Computed values

Calculations on diffusion of the interstitial H along the Σ13 (510)[001] symmetric tilt grain boundary in rock-salt TiN with RPBE (remark: not checked against measurements; a path might leave an antisite behind) yield a migration energy barrier in the [1-50] direction of 2.78 eV, a migration barrier along the easiest direction, referenced to bulk of 0.82 eV and a migration barrier in the easiest direction minus the bulk's, plus the segregation energy of -1.94 eV. Calculations on Na on the Ga site in gallium(III) arsenide (defect charge -2, concentration 1e20 cm⁻³, carrier-phonon scattering not included) with HSE06 (partly with r2SCAN force constants) + T-matrix and Boltzmann transport (remark: the same calculation in r2SCAN missed its lab check on dopants that give free carriers; the defect's scattering is probably a little low) yield a defect contribution to the mean phonon scattering rate at 0.5 THz of 0.18 ns⁻¹, a defect contribution to the mean phonon scattering rate at 1 THz of 5.3 ns⁻¹, a defect contribution to the mean phonon scattering rate at 1.5 THz of 220 ns⁻¹, a defect contribution to the mean phonon scattering rate at 2 THz of 110 ns⁻¹, a defect contribution to the mean phonon scattering rate at 3 THz of 63 ns⁻¹ and a defect contribution to the mean phonon scattering rate at 4 THz of 20 ns⁻¹. With rev-vdW-DF2, we obtain for the elementary step *RuF5 + *BH2 → *RuF4 + *BH2F on the Ru(0001) surface (remark: further bonds break past the saddle) a r(Ru···F) of the scissile bond in the transition structure of 2.06 Å, a length of the forming F-B bond in the transition state of 2.06 Å, a magnitude of the TS imaginary frequency with the slab atoms held fixed of 126 cm⁻¹, a Bader charge on the adsorbate in the transition state (net) of -1.43 e and a zero-point energy correction to the forward activation energy of 0.00 eV. With DFT-r2SCAN, we obtain for a substitutional fluorine impurity (F_O) in amorphous In-Ga-Zn-O of composition In:Ga:Zn = 2:1:1 (E_F at CBM, vs. ½F2 and ½O2, original O-site coordination: 1 Zn (1.98 Å) + 3 In (2.07, 2.15, 2.28 Å)) (remark: a learned potential made the glass; not checked against measurements; one site in one model) a charged-state formation energy (q = +1) of -1.49 eV.